Calculated properties

With r2SCAN, we obtain for tetragonal MgAg5Sb (P4/mmm) a mean Bader basin volume (Mg) of 6.2 Å³, a mean Bader basin volume (Ag) of 21.2 Å³ and a mean Bader basin volume (Sb) of 27.1 Å³.
Calculations on rhombohedral CaNiCu2 (R-3m) with r2SCAN yield a mean Bader basin volume (Ca) of 14.8 Å³, a mean Bader basin volume (Ni) of 18.7 Å³ and a mean Bader basin volume (Cu) of 18.1 Å³.